{"compound": "SnHgCuAgTe4", "space_group": "I-4, no. 82", "system": "interstitial As atom (As(i))", "method": "a hydrogen-like model (on r²SCAN's band mass)", "remark": "a hydrogen-like estimate", "defect's acceptor level, above the valence-band top [eV]": 0.05, "defect's deepest level, from the nearer band edge [eV]": 0.05}